Simulation summary

| Crystal | System | Functional | Final-state Sb–P bond length (new bond) [Å] | Final-state C–In bond length (new bond) [Å] |
|---|---|---|---|---|
| clean InP(110) surface | reaction Sb(CH3)3(g) → Sb(CH3)2* + CH3* (dissociative adsorption; Sb(CH3)2 goes to the P atom and CH3 to the In atom) at two bonded surface atoms (bare In and bare P), simulation box cross-sectional area: 1.47 nm2 | r²SCAN+rVV10 | 2.54 | 2.17 |